First-principles data

* tetragonal intermetallic PdAu₄ [I4/m]: r²SCAN net moment 0.00 μB/atom
* Li2CaGeO4 [I-42m]: r²SCAN net moment 0.00 μB/atom
* tetragonal strontium niobium oxide (Sr₂Nb₄O₇) [I4/mmm]: r²SCAN net moment 0.00 μB/atom
* hexagonal InGaO₃: r²SCAN net moment 0.00 μB/atom
* tetragonal cesium gadolinium cobalt silicide (CsGdCo₄Si₄) [P4/mmm]: r²SCAN net moment 0.00 μB/atom
* monoclinic niobium manganese antimonide (Nb₃MnSb₂) [P2₁/m]: r²SCAN (remark: the magnetic order is undecided) net moment 0.00 μB/atom
* orthorhombic copper indium diselenide [Pbam]: r²SCAN+rVV10 net moment 0.00 μB/atom
* cubic intermetallic Mn₂NbGa [Fm3̄m]: OFR2 net moment 0.50 μB/atom
* TiAu2 [I4/mmm]: r²SCAN net moment 0.00 μB/atom
* orthorhombic thorium cobalt germanide (ThCoGe₂) [Immm]: r²SCAN net moment 0.00 μB/atom
* filled skutterudite ThFe₄P₁₂: PBEsol net moment 0.00 μB/atom
* tetragonal niobium manganese gallium silicide (Nb₄MnGaSi₂) [I4/mcm]: r²SCAN net moment 0.00 μB/atom